Simulation summary

Crystal  Space group  System  Theory  Result
(11-20)-oriented trigonal AuCuInSb surface  No. 156  8.6 Å thick layer  GGA-PBE  surface energy γ 0.66 J/m²
alpha-cristobalite-like carbon dioxide  No. 92  antimony substituting for carbon, dopant: Sb, 25%  LDA  cell spin magnetic moment 0.989 μB; maximum local spin moment 0.398 μB
trigonal Cl2INa3  No. 164  -  HSE06  computed E_g^dir 4.024 eV
trigonal ordered Cd0.75Zn0.25Se  No. 156  -  GGA-PBE  unit cell dimension a 4.297 Å; unit cell dimension c 14.14 Å